{"formula": "Al2O3 (amorphous, 7.2 surface OH per nm²)", "case": "C atom (bonded to 2 H and 2 C; one of 4 alike) of intact adsorbed HexSH, adsorbate coverage of 0.45 per nm²", "xc": "r²SCAN ΔSCF on r²SCAN+rVV10 geometries", "remark": "its lab check passed, but had no case like this; one small patch, and a learned potential made the glass; the surface is metastable, as it has a lower form", "E_B(C 1s) (adsorbate-free surface E_vac = 0, calibrated to one experimental line) [eV]": 290.15}
{"formula": "hydrogen interstitial in the subsurface region of NiAl(100) (Al-terminated)", "case": "1.5 H atoms/nm², lowest-energy site 2.15–4.3 Å below the surface", "xc": "BEEF-vdW on rescaled rev-vdW-DF2 geometries", "remark": "the same calculation in rev-vdW-DF2 missed its lab check on pure metals", "energy relative to adsorbed H [eV]": 1.47}
{"formula": "reaction Hf(N(CH3)2)3(Cp)* → Hf(CH3NCH2)(N(CH3)2)2(Cp)* + H* on Hf/N-terminated HfN(100)", "xc": "RPBE//rev-vdW-DF2", "TS energy vs. gas-phase reactant [eV]": 2.06}
{"formula": "clean Ta(110) single-crystal surface", "case": "ordered monolayer of the thiol C11H24S (R-SH → RS* + ½ H2, R = undecyl), molecular coverage 4.35 nm⁻², 1 per periodic cell", "xc": "r²SCAN+rVV10 on rev-vdW-DF2 geometries", "remark": "this kind of calculation missed its lab check; such changes were mostly too negative", "coating-induced work function change [eV]": -2.53}